Calculated properties

Rb₃O₄F in I4/mmm
functional: MS-B86bl
energy of formation: -1.12 eV per atom

ZnO in P63mc, +0.5% biaxial strain in the (11-20) plane
functional: HSE06
computed band gap: 2.38 eV
experiment: ZnO (phase not stated): band gap 3.4 eV (intrinsic, undoped)